Calculated properties

r²SCAN+D3(BJ) gives C8H8Br4 (space group P21/c) (at 2 GPa) (remark: without LO-TO splitting) a highest-frequency Γ mode without LO–TO splitting of 3135 cm^-1.
rVV10 gives monoclinic Br4C6S4 (space group P2_1/c) (remark: without LO-TO splitting) a highest-frequency Γ mode without LO–TO splitting of 1541 cm^-1.
HSE06+D3(BJ) gives C6H2B2Cl2O4 (space group P-1) (at 1 GPa) (remark: without LO-TO splitting) a highest-frequency Γ mode without LO–TO splitting of 3286 cm^-1.
r²SCAN predicts that tetragonal CoNiPd2 (space group I4/mmm) (remark: doubtful: it relaxed to a cell whose proportions differ from the given one's by over 8%; without LO-TO splitting) has a highest-frequency Γ mode without LO–TO splitting of 252 cm^-1.
Stillinger-Weber (force field) predicts that orthorhombic CdSe2Te2Zn3 (space group Pmm2) (remark: without LO-TO splitting) has a highest-frequency Γ mode without LO–TO splitting of 314 cm^-1.
SevenNet-0+D3(BJ) (machine-learned potential) gives orthorhombic CdCs2Te2 (space group Ibam) (remark: without LO-TO splitting) a highest-frequency Γ mode without LO–TO splitting of 126 cm^-1.
SevenNet-l3i5 (machine-learned potential) predicts that monoclinic AuCu3Pd6 (space group C2) (remark: without LO-TO splitting) has a highest-frequency Γ mode without LO–TO splitting of 206 cm^-1.
PET-MAD-S 1.6 (machine-learned potential) gives cubic BPd6Zn2 (space group Fm-3m) (remark: without LO-TO splitting) a highest-frequency Γ mode without LO–TO splitting of 603 cm^-1.
MACE-MPA-0 (machine-learned potential) predicts that tetragonal Cu2GaMg (space group I-4m2) (remark: without LO-TO splitting) has a highest-frequency Γ mode without LO–TO splitting of 279 cm^-1.
PET-OMAD-S (machine-learned potential) predicts that orthorhombic AgPRb2 (space group Cmcm) (remark: without LO-TO splitting) has a highest-frequency Γ mode without LO–TO splitting of 290 cm^-1.
PET-OMat-S (machine-learned potential) gives tetragonal Al4Ge2PdSc2 (space group I4/mmm) (remark: without LO-TO splitting) a highest-frequency Γ mode without LO–TO splitting of 334 cm^-1.
PBEsol gives hexagonal HfZr (space group P-6m2) (remark: without LO-TO splitting) a highest-frequency Γ mode without LO–TO splitting of 135 cm^-1.
HSE06 gives Na4IrS4 (space group C2/m) (remark: not the ground state; without LO-TO splitting) a highest-frequency Γ mode without LO–TO splitting of 403 cm^-1.
PBEsol predicts that Y2SnN (space group P63/mmc) (remark: without LO-TO splitting) has a highest-frequency Γ mode without LO–TO splitting of 410 cm^-1.
r²SCAN gives orthorhombic Cd2KLi2RbTe4 (space group C222) (remark: without LO-TO splitting) a highest-frequency Γ mode without LO–TO splitting of 301 cm^-1.
HSE06 predicts that hexagonal AuK2 (space group P6/mmm) (remark: without LO-TO splitting) has a highest-frequency Γ mode without LO–TO splitting of 133 cm^-1.
PET-OMat-S (machine-learned potential) predicts that orthorhombic N2Pb3Sc8Sn (space group Amm2) (remark: without LO-TO splitting) has a highest-frequency Γ mode without LO–TO splitting of 481 cm^-1.
HSE06 gives tetragonal C5TaTi4 (space group I4/m) (remark: without LO-TO splitting) a highest-frequency Γ mode without LO–TO splitting of 728 cm^-1.
PET-OMat-S (machine-learned potential) predicts that Fe2Sn (space group P-3m1) (remark: without LO-TO splitting) has a highest-frequency Γ mode without LO–TO splitting of 239 cm^-1.
MACE-MPA-0 (machine-learned potential) predicts that tetragonal Ga2TaZn (space group P4/mmm) (remark: without LO-TO splitting) has a highest-frequency Γ mode without LO–TO splitting of 210 cm^-1.
PBEsol predicts that BaRh3Ge2 (space group P6/mmm) (remark: without LO-TO splitting) has a highest-frequency Γ mode without LO–TO splitting of 264 cm^-1.
PET-OMat-S+D3(BJ) (machine-learned potential) gives tetragonal Br6K2Ti (space group I4/m) (remark: without LO-TO splitting) a highest-frequency Γ mode without LO–TO splitting of 246 cm^-1.
PET-OMat-S (machine-learned potential) gives tetragonal Ag5WZn4 (space group P4/mmm) (remark: without LO-TO splitting) a highest-frequency Γ mode without LO–TO splitting of 173 cm^-1.
MACE-MPA-0 (machine-learned potential) gives monoclinic Ca5CrSe6 (space group C2/m) (remark: without LO-TO splitting) a highest-frequency Γ mode without LO–TO splitting of 240 cm^-1.
MACE-MPA-0 (machine-learned potential) predicts that hexagonal Al6CoNi (space group P-6m2) (remark: without LO-TO splitting) has a highest-frequency Γ mode without LO–TO splitting of 406 cm^-1.
MACE-MPA-0 (machine-learned potential) predicts that hexagonal CNaO5Pu (space group P6_3/mmc) (remark: without LO-TO splitting) has a highest-frequency Γ mode without LO–TO splitting of 1419 cm^-1.
Stillinger-Weber (force field) predicts that tetragonal SeTe4Zn5 (space group I-4) (remark: without LO-TO splitting) has a highest-frequency Γ mode without LO–TO splitting of 304 cm^-1.
PET-MAD-S 1.6+D3(BJ) (machine-learned potential) gives orthorhombic Cs3O4V (space group Imm2) (remark: without LO-TO splitting) a highest-frequency Γ mode without LO–TO splitting of 840 cm^-1.
MACE-MPA-0 (machine-learned potential) gives rhombohedral Ba2Ni3Pt (space group R-3m) (remark: without LO-TO splitting) a highest-frequency Γ mode without LO–TO splitting of 143 cm^-1.
PET-OMat-S (machine-learned potential) predicts that orthorhombic CoNi2Si5Ta (space group Imm2) (remark: without LO-TO splitting) has a highest-frequency Γ mode without LO–TO splitting of 383 cm^-1.
PET-OMat-S (machine-learned potential) predicts that hexagonal FeSiTi (space group P6_3/mmc) (remark: without LO-TO splitting) has a highest-frequency Γ mode without LO–TO splitting of 386 cm^-1.
PBEsol gives tetragonal Cl5Cs2Tl (space group I4mm) (remark: without LO-TO splitting) a highest-frequency Γ mode without LO–TO splitting of 274 cm^-1.